Calculations on an added Ge atom in a-Ti₄₂Si₈N₅₀ (relaxed from the largest voids, mean over sites) with PBEsol on r²SCAN geometries (remark: the same calculation in r2SCAN missed its lab check; a learned potential made the glass; the glass settled further at some sites; other atoms move most in some hops; single hops understate the barrier to diffusion) yield a smallest single-jump activation barrier of 1.55 eV.
With PBEsol on HSE06 geometries, we obtain for an O vacancy (charge 0; 6.6 Å into the amorphous HfO2 from the interface; nearest its centre are Hf at 1.6 Å, Hf at 2.0 Å and Hf at 2.4 Å) in a stack of (001)Si/HfO₂ structure (remark: atoms' shifts narrowly missed their lab check; one small model of the interface) a defect-induced Hf 4f core-level binding-energy shift without final-state effects, for an individual atom 1.6 Å from the defect centre of -0.11 eV, a defect-induced Hf 4f core-level binding-energy shift without final-state effects, for an individual atom 2.0 Å from the defect centre of 0.03 eV, a defect-induced Hf 4f core-level binding-energy shift without final-state effects, for an individual atom 2.4 Å from the defect centre of -0.24 eV, a defect-induced O 1s core-level binding-energy shift without final-state effects, for an individual atom 2.4 Å from the defect centre of 0.44 eV, a defect-induced O 1s core-level binding-energy shift without final-state effects, for an individual atom 2.5 Å from the defect centre of 0.18 eV and a defect-induced ΔE_B(O 1s) (initial state, averaged over 2 atoms 2.8 Å from the defect center) of 0.03 eV.
With LAK on r²SCAN geometries, we obtain for a Ga atom (with a share of the trapped electrons; neighbours O at 1.87, 1.91 and 1.93 Å; nearest metal In at 2.93 Å; 1.49 Å from the defect) at an O vacancy (charge 0; the missing O was bonded to 1 In and 2 Ga; nearest metals Ga at 1.5 Å, In at 2.1 Å, Ga at 2.1 Å, In at 3.0 Å and In at 3.5 Å) in amorphous indium gallium oxide with an atomic In:Ga ratio of 2:1 (remark: such values missed their lab check; a learned potential made the glass) a C_Q(⁷¹Ga) of 20.0 MHz and an EFG asymmetry parameter η of 0.76.
Calculations on interstitial H at the In core of the perfect 60° dislocation in InP (F4̄3m, No. 216) (Burgers vector 1/2⟨110⟩, line along ⟨110⟩, glide plane (111), core structure: glide set, with a 5/7 ring and a single period, one defect per 16.7 Å of line) with HSE06 on r²SCAN geometries (remark: not checked against measurements; includes the potential of a charged line, which depends on the cell) yield a +1/-1 charge-state transition energy at the dislocation core, referenced to the bulk valence band edge of 0.90 eV.
Calculations on Be migration by the interstitial mechanism in rhombohedral LaAlO3 (R-3c) (path: the lowest for long-range travel, charge +2) with r2SCAN (remark: rough, as the host's stress is far from linear; a rival form or path lies close; not checked against measurements) yield a migration energy E_m at ΔV/V_0 = -1.5% (hydrostatic) of 1.149 eV, a migration energy E_m at ΔV/V_0 = +1.5% (hydrostatic) of 1.070 eV, a migration barrier E_m (ε_biaxial = +2%, (001) plane) of 0.965 eV and an E_m under [100] uniaxial stress at -1% strain (most favourable orientation) of 1.168 eV.
Calculations on a Cl interstitial (Clᵢ) in wurtzite AlN (P6₃mc, No. 186) with r2SCAN (remark: this charge state isn't settled) yield a shortest Cl–N bond length, q = +2 of 1.63 angstrom.
Calculations on an O atom (bonded to 3 In; 3.16 Å from the defect) at an O vacancy (charge 0; the missing O was bonded to 3 In; nearest metals In at 1.6 Å, In at 1.7 Å, In at 2.0 Å and In at 3.8 Å) in amorphous In-Zn oxide (In:Zn = 5:1) with r2SCAN (remark: such values missed their lab check; a learned potential made the glass) yield a C_Q (e²qQ/h) of ¹⁷O of 5.85 MHz and an EFG asymmetry parameter η of 0.41.
Calculations on a single La impurity atom in a borosilicate glass of composition four B to 15 Si (charge +2, Fermi level at mid-gap, mean over cells' lowest sites) with PBEsol on r²SCAN geometries (remark: not checked against measurements; the glass is a bond-switching model) yield a heat of solution relative to bulk La of 0.25 eV and a solution energy (atomic La reference) of -4.49 eV.
With HSE06 on r²SCAN geometries, we obtain for a Ga atom (bonded to 5 O; 3.35 Å from the defect) at interstitial H (charge +1; as a hydroxyl; nearest metals Ga at 2.4 Å, In at 2.7 Å, Ga at 3.0 Å, Zn at 3.1 Å and Ga at 3.4 Å) in amorphous In-Ga-Zn oxide (In:Ga:Zn = 1:4:1) (remark: such values missed their lab check; a learned potential made the glass) a C_Q(⁷¹Ga) of -12.0 MHz.
Calculations on SiMe2(NMe2)2 adsorbed on α-cristobalite SiO2(101) with 4.9 F per nm² (coverage 0.61 per nm², intact) with rev-vdW-DF2//r²SCAN+rVV10 (remark: not checked against measurements) yield a ΔE_ads (negative means binding) of -0.46 eV.
With PBEsol on HSE06 geometries, we obtain for Li on Zn's site next to Mg on Zn's site in wurtzite ZnO (P63mc) (charge 0, spin 1/2, about Cs symmetry, nucleus: O with 1 Li at 1.88 Å and 3 Zn at 1.94 to 1.95 Å, 3.41 Å from the atom with the most spin, mean of 2 alike) (remark: another electronic state than HSE06's) an a_iso(¹⁷O) of -1.17 MHz, an anisotropic part b of the ¹⁷O hyperfine interaction (A∥ = a_iso + 2b) of -3.88 MHz, an electric quadrupole interaction constant eQV_zz/h of O-17 of 2.95 MHz and a spin density integrated over the atom's Voronoi cell of 0.023 electrons.
With PBE0-D4//rev-vdW-DF2, we obtain for solid C2F6Te2 (SMILES FC(F)(F)[Te][Te]C(F)(F)F) (molecular crystal, space group P21/c, 4 formula units per primitive cell) (remark: the same calculation in rev-vdW-DF2 missed its lab check on differences between like compounds; melting and decomposition are ignored) a log₁₀[p_vap(-75 °C)/Pa] of -1.9, a log₁₀[p_vap(-25 °C)/Pa] of 1.7, a log₁₀[p_vap(25 °C)/Pa] of 4.0 and a T_sub at a vapor pressure of 1 Torr of 256 K.
Calculations on Li on Ga's site in beta-Ga2O3 (C2/m) (charge 0, spin 1, on the Ga site with 4 O at a mean 1.84 Å, about C1 symmetry, nucleus: O with 3 Ga at 1.85 to 1.93 Å, 2.72 Å from the atom with the most spin) with r²SCAN on HSE06 geometries (remark: in a test radical the isotropic part was over 25% off the all-electron value) yield an a_iso(¹⁷O) of -4.70 MHz and an anisotropic part b of the ¹⁷O hyperfine interaction (A∥ = a_iso + 2b) of -4.36 MHz.
Calculations on an O atom (bonded to 2 In, 1 Ga and 1 Zn; 2.87 Å from the defect) at an O vacancy with one H 2.1 Å away (charge -1; as H on metal; the missing O was bonded to 1 Ga and 3 Zn; the metals nearest to the vacant site are Ga at 1.5 Å, Zn at 1.7 Å, Zn at 1.8 Å, Zn at 2.0 Å and Zn at 3.3 Å) in a-In–Ga–Zn–O with cation ratio In:Ga:Zn = 1:1:2 with HSE06 on r²SCAN geometries (remark: such values missed their lab check; a learned potential made the glass; it may ionize in a larger cell; metals trap two of the electrons, and in HSE06 such forms are almost never as stable as charge +1) yield a C_Q (e²qQ/h) of ¹⁷O of 2.67 MHz.
With HSE06 on r²SCAN geometries, we obtain for an O atom (bonded to 3 Ga; 3.66 Å from the defect) at interstitial H (charge -1; as a hydroxyl; nearest metals Ga at 2.6 Å, Ga at 2.6 Å, Ga at 2.7 Å, Ga at 2.8 Å and Ga at 3.0 Å) in amorphous indium gallium oxide with an atomic In:Ga ratio of 1:5 (remark: such values missed their lab check; a learned potential made the glass; metals trap two of the electrons, and in HSE06 such forms are almost never as stable as charge +1; includes a lasting rearrangement of the glass) a C_Q (e²qQ/h) of ¹⁷O of 6.18 MHz.
Calculations on a substitutional Mg impurity at the Sc site (MgSc) in ScAl (Pm3̄m, No. 221) (rich limits set by the pure elements or spontaneous vacancies, ignoring other compounds) with RPBE on r²SCAN geometries (remark: not checked against measurements) yield a Mg impurity formation energy in the Sc-rich limit, referenced to bulk Mg of 0.81 eV and a Mg impurity formation energy in the Al-rich limit, referenced to bulk Mg of -0.05 eV.